First-principles data

Formula, Space group, Case, Theory, Remark, Excess energy with respect to bulk at 0 K [eV per atom], (E − E_bulk)/A at 0 K (A the nominal surface area) [J/m2]
Al3Ti, I4/mmm, "free-standing 1.06 nm diameter [001] nanowire, D022 structure, 48 atoms per repeat, as Al36Ti12", DFT (r2SCAN), "not checked against measurements; partly reconstructed from the ideal cut; magnetic here, unlike the bulk, perhaps spuriously", 0.714, 1.93